Computed values

Calculations on a sheet of Al4Se3S with HSE06@PBE yield a valence band maximum below the vacuum level of 6.3 eV.
With optB88-vdW, we obtain for a freestanding sheet of ZrTiSn2S8 (ε_biax = +4% in plane) a valence band maximum below the vacuum level of 7.0 eV.
Calculations on a freestanding sheet of thallium iodide (TlI) (ε_biax = +0.5% in plane) with GGA-PBE yield a valence band maximum below the vacuum level of 5.4 eV.
With PBE+D3(BJ), we obtain for a freestanding sheet of BiSbS3 a valence band maximum below the vacuum level of 6.1 eV.
With GGA-PBEsol, we obtain for a freestanding sheet of Sn4S5Se3 (remark: doubtful) a valence band maximum below the vacuum level of 6.1 eV.
Calculations on a freestanding sheet of aluminum oxychloride (AlOCl) (at the lattice parameters of VOCl) with PBE+U yield a valence band maximum below the vacuum level of 8.1 eV.
Calculations on a freestanding sheet of gallium selenide (GaSe) with PBE+D3 yield a valence band maximum below the vacuum level of 5.8 eV.
With MS2, we obtain for a sheet of MoSe2 a valence band maximum below the vacuum level of 5.5 eV.